Simulation summary

In_Cu in the outermost atomic layer of Cu(100) by BEEF-vdW on rescaled rev-vdW-DF2 geometries (remark: the same calculation in rev-vdW-DF2 missed its lab check on pure metals) -> energy change on replacing one copper atom with indium drawn from gaseous InH3 less 3/2 H2, the removed atom going to solid copper -2.62 eV, energy change on moving the impurity to this site from an equivalent site 5.4 Å below the surface -0.93 eV
S in place of one Si atom 1.9 Å below the Si-terminated PtSi(011) surface, axes b < a < c by BEEF-vdW on rescaled rev-vdW-DF2 geometries (remark: the same calculation in rev-vdW-DF2 missed its lab check on pure metals; metastable, as a structure with a displaced host atom lies over 1 eV lower) -> S_Si defect formation energy with chemical potentials from gas-phase H2S minus H2 for S and the elemental solid for Si 1.58 eV, energy change on moving the impurity to this site from an equivalent site 5.1 Å below the surface -0.28 eV
Ru_Ta substitutional defect in amorphous Ta40W35Si25, mean over sites by r2SCAN (remark: not checked against measurements; a learned potential made the glass; only 2 sites gave a value) -> energy of substitution with Ru and Ta chemical potentials taken from the bulk elements 0.04 eV
substitutional Zr at the Ir site 2.3 Å below the Al/Ir-terminated IrAl(110) surface by BEEF-vdW on rescaled rev-vdW-DF2 geometries (remark: the same calculation in rev-vdW-DF2 missed its lab check on pure metals) -> substitution energy of Zr for Ir relative to bulk Zr and bulk Ir 0.83 eV, energy change on moving the impurity to this site from an equivalent site 4.4 Å below the surface -1.36 eV
Ga substituting for one Nb atom at a depth of 3.3 Å in Si-terminated NbSi2(10-12) by BEEF-vdW on rescaled rev-vdW-DF2 geometries (remark: the same calculation in rev-vdW-DF2 missed its lab check on pure metals) -> energy change on replacing one niobium atom with gallium drawn from gaseous GaH3 less 3/2 H2, the removed atom going to solid niobium 2.13 eV, energy change on moving the impurity to this site from an equivalent site 4.1 Å below the surface -0.47 eV
Al substituting for one Mo atom at a depth of 0.6 Å in Si-terminated Mo3Si(110) by r2SCAN+rVV10 on rescaled rev-vdW-DF2 geometries (remark: the same calculation in rev-vdW-DF2 missed its lab check on pure metals) -> substitution energy of Al for Mo relative to bulk Al and bulk Mo 0.21 eV, energy change on moving the impurity to this site from an equivalent site 4.1 Å below the surface -0.52 eV
B in place of one Rh atom 5.2 Å below the Rh(110) surface, B relaxes off the site by r2SCAN+rVV10 on rescaled rev-vdW-DF2 geometries (remark: the same calculation in rev-vdW-DF2 missed its lab check on pure metals) -> energy change on replacing one rhodium atom with boron drawn from gaseous BH3 less 3/2 H2, the removed atom going to solid rhodium -0.08 eV
single Cl_Mo defect on a site 2.3 Å under the stepped (321) surface of Mo by r2SCAN+rVV10 on rescaled rev-vdW-DF2 geometries (remark: the same calculation in rev-vdW-DF2 missed its lab check on pure metals) -> formation energy of substitutional Cl on the Mo site relative to HCl(g) − 1/2 H2(g) and Mo(s) 4.17 eV, energy change on moving the impurity to this site from an equivalent site 4.0 Å below the surface 0.07 eV
Al on Zr's site in amorphous Zr61Ni39, mean over sites by PBEsol on r2SCAN geometries (remark: not checked against measurements; a learned potential made the glass; only 2 sites gave a value) -> energy of substitution with Al and Zr chemical potentials taken from the bulk elements -0.47 eV
Cu_Ni in NiSi(010) (Ni/Si-terminated, site depth 3.3 Å), axes b < a < c by rev-vdW-DF2 (remark: this method missed its lab check on pure metals) -> formation energy of substitutional Cu on the Ni site, referenced to solid Cu and ferromagnetic solid Ni 1.26 eV, energy change on moving the impurity to this site from an equivalent site 5.0 Å below the surface -0.02 eV
N substituting for one Ta atom at a depth of 4.0 Å in Al-terminated Al3Ta(110), N relaxes off the site by r2SCAN+rVV10 on rescaled rev-vdW-DF2 geometries (remark: the same calculation in rev-vdW-DF2 missed its lab check on pure metals) -> energy change on replacing one tantalum atom with nitrogen drawn from gaseous NH3 less 3/2 H2, the removed atom going to solid tantalum 2.44 eV
substitutional Ta at the Si site 3.0 Å below the Co/Si-terminated CoSi(100) surface by RPBE on rescaled rev-vdW-DF2 geometries (remark: the same calculation in rev-vdW-DF2 missed its lab check on pure metals; the clean slab may be magnetic) -> substitution energy of Ta for Si relative to bulk Ta and bulk Si 1.18 eV
Mg_Mo defect 1.1 Å beneath the Si-terminated surface of tetragonal MoSi2(112), Mg relaxes off the site by RPBE on rescaled rev-vdW-DF2 geometries (remark: the same calculation in rev-vdW-DF2 missed its lab check on pure metals) -> substitution energy of Mg for Mo relative to bulk Mg and bulk Mo 2.39 eV, energy change on moving the impurity to this site from an equivalent site 5.0 Å below the surface -0.53 eV
one Ni-for-Al substitution 4.7 Å deep in θ-CuAl2(001) with Al termination by BEEF-vdW on rescaled rev-vdW-DF2 geometries (remark: the same calculation in rev-vdW-DF2 missed its lab check on pure metals) -> substitution energy E_sub (Ni from FM bulk Ni, Al to bulk Al) -0.10 eV
Hf in place of one Ti atom 1.0 Å below the Si-terminated C54-TiSi2(111) surface, axes a < b < c by RPBE on rescaled rev-vdW-DF2 geometries (remark: the same calculation in rev-vdW-DF2 missed its lab check on pure metals; the clean surface is partly reconstructed) -> substitution energy of Hf for Ti relative to bulk Hf and bulk Ti 0.24 eV, energy change on moving the impurity to this site from an equivalent site 4.7 Å below the surface -0.11 eV
one tin atom incorporated on the silicon sublattice in the outermost plane of the silicon-terminated (111) face of NiSi2 by r2SCAN+rVV10 on rescaled rev-vdW-DF2 geometries (remark: the same calculation in rev-vdW-DF2 missed its lab check on pure metals) -> substitution energy referenced to solid α-Sn and solid Si -0.22 eV, energy change on moving the impurity to this site from an equivalent site 4.6 Å below the surface -1.62 eV
Sb in place of one Al atom 2.1 Å below the Al/Ni-terminated NiAl(110) surface by RPBE on rescaled rev-vdW-DF2 geometries (remark: the same calculation in rev-vdW-DF2 missed its lab check on pure metals) -> energy change on replacing one aluminum atom with antimony drawn from gaseous SbH3 less 3/2 H2, the removed atom going to solid aluminum 0.87 eV, energy change on moving the impurity to this site from an equivalent site 4.2 Å below the surface -0.20 eV
As in place of one W atom 1.5 Å below the W(100) surface, As relaxes off the site by r2SCAN+rVV10 on rescaled rev-vdW-DF2 geometries (remark: the same calculation in rev-vdW-DF2 missed its lab check on pure metals; metastable, as the impurity lies over 1 eV lower away from the site) -> energy change on replacing one tungsten atom with arsenic drawn from gaseous AsH3 less 3/2 H2, the removed atom going to solid tungsten 0.62 eV, energy change on moving the impurity to this site from an equivalent site 4.6 Å below the surface -1.00 eV
Br_Ru in the outermost atomic layer of Ru(10-11), Br relaxes off the site by RPBE on rescaled rev-vdW-DF2 geometries (remark: the same calculation in rev-vdW-DF2 missed its lab check on pure metals) -> formation energy of substitutional Br on the Ru site relative to HBr(g) − 1/2 H2(g) and Ru(s) -0.65 eV, energy change on moving the impurity to this site from an equivalent site 4.4 Å below the surface -5.39 eV
Ge in place of one N atom 2.4 Å below the N-terminated ε-TaN(10-11) surface by RPBE on rescaled rev-vdW-DF2 geometries (remark: the same calculation in rev-vdW-DF2 missed its lab check on pure metals) -> substitution energy (Ge taken from solid Ge, N returned to gaseous NH3 minus 3/2 H2) 5.41 eV, energy change on moving the impurity to this site from an equivalent site 4.8 Å below the surface -0.35 eV
single Zn_Ir defect on a site 0.7 Å under the stepped (211) surface of Ir by RPBE on rescaled rev-vdW-DF2 geometries (remark: the same calculation in rev-vdW-DF2 missed its lab check on pure metals) -> substitution energy of Zn for Ir relative to bulk Zn and bulk Ir -0.84 eV, energy change on moving the impurity to this site from an equivalent site 4.6 Å below the surface -0.93 eV
Ag in place of one Ni atom in the top plane of the Ni-terminated δ-Ni2Si(100) surface, axes b < a < c by r2SCAN+rVV10 on rescaled rev-vdW-DF2 geometries (remark: the same calculation in rev-vdW-DF2 missed its lab check on pure metals; the clean slab may be magnetic) -> formation energy of substitutional Ag on the Ni site, referenced to solid Ag and ferromagnetic solid Ni 0.37 eV
Mo substituting for one Co atom at a depth of 0.7 Å in Si-terminated CoSi2(111) by BEEF-vdW on rescaled rev-vdW-DF2 geometries (remark: the same calculation in rev-vdW-DF2 missed its lab check on pure metals; the thin clean slab is slightly more stable with its upper planes slid) -> formation energy of substitutional Mo on the Co site, referenced to solid Mo and ferromagnetic solid Co 1.43 eV
one Ru atom filling a monovacancy 2.2 Å beneath the Ti(0001) surface by BEEF-vdW on rescaled rev-vdW-DF2 geometries (remark: the same calculation in rev-vdW-DF2 missed its lab check on pure metals; magnetic, but relaxed without spin; run without spin, though it may be magnetic; a whole plane shifted sideways, so it may depend on the slab's size) -> substitution energy of Ru for Ti relative to bulk Ru and bulk Ti -0.52 eV, energy change on moving the impurity to this site from an equivalent site 4.5 Å below the surface -0.02 eV
W in place of one Pd atom in the top plane of the Pd(100) surface by RPBE on rescaled rev-vdW-DF2 geometries (remark: the same calculation in rev-vdW-DF2 missed its lab check on pure metals) -> substitution energy of W for Pd relative to bulk W and bulk Pd -0.27 eV, energy change on moving the impurity to this site from an equivalent site 3.9 Å below the surface 1.06 eV
substitutional P at the Ti site 0.8 Å below the Si/Ti-terminated TiSi(210) surface, axes b < c < a, P relaxes off the site by BEEF-vdW on rescaled rev-vdW-DF2 geometries (remark: the same calculation in rev-vdW-DF2 missed its lab check on pure metals) -> energy change on replacing one titanium atom with phosphorus drawn from gaseous PH3 less 3/2 H2, the removed atom going to solid titanium 2.35 eV, energy change on moving the impurity to this site from an equivalent site 5.1 Å below the surface -1.06 eV
one In-for-Si substitution 4.2 Å deep in TaSi2(10-12) with Si termination by rev-vdW-DF2 (remark: this method missed its lab check on pure metals) -> energy change on replacing one silicon atom with indium drawn from gaseous InH3 less 3/2 H2, the removed atom going to solid silicon -0.14 eV
Au_Ta substitutional defect in amorphous Ta2N, mean over sites by r2SCAN (remark: not checked against measurements; a learned potential made the glass) -> energy of substitution with Au and Ta chemical potentials taken from the bulk elements 2.21 eV
F_Co defect at a site 1.9 Å under the (0001) surface of ferromagnetically ordered Co by BEEF-vdW on rescaled rev-vdW-DF2 geometries (remark: the same calculation in rev-vdW-DF2 missed its lab check on pure metals) -> substitutional defect formation energy E_f (F source: gaseous HF − ½ H2, Co sink: ferromagnetic solid Co) 3.23 eV, energy change on moving the impurity to this site from an equivalent site 4.0 Å below the surface 0.07 eV
Ge substituting for one Ru atom at a depth of 1.3 Å in Al-terminated RuAl(100) by r2SCAN+rVV10 on rescaled rev-vdW-DF2 geometries (remark: the same calculation in rev-vdW-DF2 missed its lab check on pure metals; metastable, as the impurity lies lower away from the site) -> substitution energy of Ge for Ru relative to bulk Ge and bulk Ru 1.92 eV, energy change on moving the impurity to this site from an equivalent site 4.3 Å below the surface 1.11 eV
Al_Ti substitutional defect in amorphous Ti47N33O20, mean over sites by r2SCAN (remark: not checked against measurements; a learned potential made the glass) -> energy of substitution with Al and Ti chemical potentials taken from the bulk elements 1.76 eV
Sb_Ru in RuSi(110) (CsCl type, Ru/Si termination, depth 0.2 Å), Sb relaxes off the site by r2SCAN+rVV10 on rescaled rev-vdW-DF2 geometries (remark: the same calculation in rev-vdW-DF2 missed its lab check on pure metals; metastable, as the impurity lies lower away from the site) -> energy change on replacing one ruthenium atom with antimony drawn from gaseous SbH3 less 3/2 H2, the removed atom going to solid ruthenium 0.05 eV, energy change on moving the impurity to this site from an equivalent site 4.2 Å below the surface -4.79 eV